Simulation summary

Q: What does r2SCAN+rVV10 give for RbScW₂O₈ (P2/c)?
A: The elastic shear modulus is 36 GPa and the elastic modulus (E) is 96 GPa.

Task: estimate the r2SCAN result for a (101̄0)-oriented surface of NiAs-type TiSb.
Answer: NH₃ adsorption energy ΔE_ads in the molecular state from r2SCAN -1.23 eV

Q: What does r2SCAN give for Zr3Fe5Al (P63/mcm) (transition: Curie)?
A: The magnetic disordering energy is 263 meV per spin, the ratio of spin-disordered to spin-ordered local moment magnitude is 99 % and the pressure change on spin disordering is 0.0 GPa.

Q: What does r2SCAN give for a (103̄)-oriented surface of CaNd₃Ru₄O₁₂ (Pm)?
A: The E_surf is 1.50 J m⁻².